Simulation summary

hydroxylated monoclinic HfO₂ (001) facet with 7.6 μ-OH groups per nm², surface O atom (bonded to 2 Hf; accepting an H bond from N; 0.1 Å below the adsorbate-free surface's top heavy atom) beside reacted Zr(NMe2)4 (turned into C8H26N4Zr (with H2 from the slab, on O)), at a coverage of 0.95/nm² by PBEsol ΔSCF on r²SCAN+rVV10 geometries (remark: its lab check passed, but had no case like this; other products may be lower) → core-level O 1s binding energy (from the vacuum level of the adsorbate-free surface, calibrated to one measured line) 534.34 eV, core-level O 1s binding-energy shift (relative to the substrate's own line) -1.07 eV
fluorinated wurtzite ZnO(10-10), with 11.9 F per nm², surface O atom (bonded to H and 2 Zn; 1.8 Å below the adsorbate-free surface's top heavy atom) beside reacted HCl (split into Cl (on Zn) and H (on O)), coverage 0.75 per nm² by HSE06 ΔSCF on r²SCAN+rVV10 geometries (remark: its lab check passed, but had no case like this; the surface is metastable, as it has a lower form; other products may be lower) → core-level O 1s binding energy (from the vacuum level of the adsorbate-free surface, calibrated to one measured line) 539.24 eV, core-level O 1s binding-energy shift (relative to the substrate's own line) 1.99 eV
hydroxylated α-Al2O3(1-102), with 4.1 terminal OH and 4.1 bridging OH per nm², O atom (bonded to H and C, and to Al of the surface; donating an H bond to O) of intact adsorbed acetic acid, coverage 0.82 per nm² by r²SCAN ΔSCF on r²SCAN+rVV10 geometries (remark: a bond of the surface opens) → core-level O 1s binding energy (from the vacuum level of the adsorbate-free surface, calibrated to one measured line) 537.70 eV, core-level O 1s binding-energy shift (relative to the substrate's own line) 1.88 eV, initial-state part of the O 1s shift (relative to the substrate's own line) 1.55 eV, final-state (screening) part of the O 1s shift (relative to the substrate's own line) 0.33 eV
clean (111) surface of aluminum, O atom (in CH2O; bonded to C, and to 2 Al of the surface) of the adsorbed product of the step OMe* → H2C=O* + H* (earlier: OMe is adsorbed alone), at a coverage of 0.91/nm² by RPBE ΔSCF on r²SCAN+rVV10 geometries (remark: its lab check passed, but had no case like this; the product may have lower forms) → core-level O 1s binding energy (from the Fermi level, calibrated to one measured line) 531.85 eV
hydroxylated h-La₂O₃(0001) with 10.0 OH nm⁻², surface O atom (bonded to H and 2 La; 0.2 Å above the adsorbate-free surface's top heavy atom) beside reacted F2 (split into 2 × F (on La)), at a coverage of 0.83/nm² by PBEsol ΔSCF on r²SCAN+rVV10 geometries (remark: its lab check passed, but had no case like this; one of several forms of this termination; the surface is metastable, as it has a lower form; other products may be lower; a little less sure, as it converged slowly) → core-level O 1s binding energy (from the vacuum level of the adsorbate-free surface, calibrated to one measured line) 534.31 eV
hydroxylated monoclinic ZrO₂ (001) facet with 7.5 μ-OH groups per nm², surface O atom (bonded to 2 Zr, and to Al of the adsorbate; 0.2 Å below the adsorbate-free surface's top heavy atom) beside the adsorbed product of the step O-H* + AlCl3 → O-AlCl2* + HCl, at a coverage of 0.93/nm² by PBEsol ΔSCF on r²SCAN+rVV10 geometries (remark: its lab check passed, but had no case like this; the product may have lower forms) → core-level O 1s binding energy (from the vacuum level of the adsorbate-free surface, calibrated to one measured line) 535.60 eV, core-level O 1s binding-energy shift (relative to the substrate's own line) 0.47 eV
amorphous InGaZnO₄ bearing 6.9 OH groups per square nanometer, surface O atom (bonded to In, and to B of the adsorbate; 0.1 Å above the adsorbate-free surface's top heavy atom) beside the adsorbed product of the step O-BCl2* + H2O → O-BCl(OH)* + HCl (earlier: BCl3 binds at O-H and loses Cl as HCl), at a coverage of 0.86/nm² by r²SCAN ΔSCF on r²SCAN+rVV10 geometries (remark: its lab check passed, but had no case like this; one small patch, and a learned potential made the glass; the surface is metastable, as it has a lower form; the product may have lower forms) → core-level O 1s binding energy (from the vacuum level of the adsorbate-free surface, calibrated to one measured line) 535.47 eV, core-level O 1s binding-energy shift (relative to the substrate's own line) 0.93 eV, initial-state part of the O 1s shift (relative to the substrate's own line) -0.20 eV, final-state (screening) part of the O 1s shift (relative to the substrate's own line) 1.13 eV
(101) surface of α-cristobalite SiO₂ with a single-silanol density of 4.9 nm⁻², surface O atom (bonded to Si, and to Si of the adsorbate; level with the adsorbate-free surface's top heavy atom) beside the adsorbed product of the step O-SiH2I* + O3 → O-SiHI(OOOH)* (earlier: SiH2I2 binds at O-H and loses I as HI), at a coverage of 0.61/nm² by r²SCAN ΔSCF on r²SCAN+rVV10 geometries (remark: its lab check passed, but had no case like this; the product may have lower forms) → core-level O 1s binding energy (from the vacuum level of the adsorbate-free surface, calibrated to one measured line) 538.27 eV, core-level O 1s binding-energy shift (relative to the substrate's own line) 0.30 eV, initial-state part of the O 1s shift (relative to the substrate's own line) 0.41 eV, final-state (screening) part of the O 1s shift (relative to the substrate's own line) -0.11 eV
hydroxylated anatase TiO2(001), with 4.7 terminal OH per nm², O atom (in C6H18N3O3Ti; bonded to O and C, and to Ti of the surface) of the adsorbed product of the step O-Ti(NMe2)3* + O3 → O-Ti(NMe2)2(NMeCH2-OOOH)* (earlier: Ti(NMe2)4 binds at O-H and loses NMe2 as HNMe2), coverage 0.78 per nm² by HSE06 ΔSCF on r²SCAN+rVV10 geometries (remark: its lab check passed, but had no case like this; the real surface's full reconstruction is left out; the product may have lower forms; less sure, as electrons probably drifted into a level that the hole pulls down) → core-level O 1s binding energy (from the vacuum level of the adsorbate-free surface, calibrated to one measured line) 538.87 eV, core-level O 1s binding-energy shift (relative to the substrate's own line) 3.11 eV
(OH + H)/Ge(100)-(2×1) (one pair per dimer, all OH on one side of the row), surface O atom (bonded to H, and to Si of the adsorbate; donating an H bond to O; 0.2 Å above the adsorbate-free surface's top heavy atom) beside reacted SiHCl3 (split into Cl3HOSi (with OH from the slab, with no bond to the surface) and H (on Ge)), at a coverage of 0.78/nm² by PBEsol ΔSCF on r²SCAN+rVV10 geometries (remark: its lab check passed, but had no case like this; other products may be lower) → core-level O 1s binding energy (from the vacuum level of the adsorbate-free surface, calibrated to one measured line) 536.87 eV
uncovered (111) face of In₂O₃ in its bixbyite form, surface O atom (bonded to 3 In, and to C of the adsorbate; 0.1 Å above the adsorbate-free surface's top heavy atom) beside intact adsorbed acetic acid, at a coverage of 0.56/nm² by r²SCAN ΔSCF on r²SCAN+rVV10 geometries (remark: at best metastable, as a reacted form is lower) → core-level O 1s binding energy (from the vacuum level of the adsorbate-free surface, calibrated to one measured line) 535.50 eV, core-level O 1s binding-energy shift (relative to the substrate's own line) 0.56 eV, initial-state part of the O 1s shift (relative to the substrate's own line) -0.02 eV, final-state (screening) part of the O 1s shift (relative to the substrate's own line) 0.58 eV
pristine β-Ga₂O₃(010), surface O atom (bonded to Ga, and to Si of the adsorbate; 0.5 Å above the adsorbate-free surface's top heavy atom) beside reacted SiH2I2 (split into SiH2 (on O) and 2 × I (on Ga)), at a coverage of 0.73/nm² by HSE06 ΔSCF on r²SCAN+rVV10 geometries (remark: its lab check passed, but had no case like this; the surface is metastable, as it has a lower form; other products may be lower) → core-level O 1s binding energy (from the vacuum level of the adsorbate-free surface, calibrated to one measured line) 537.28 eV, core-level O 1s binding-energy shift (relative to the substrate's own line) 0.99 eV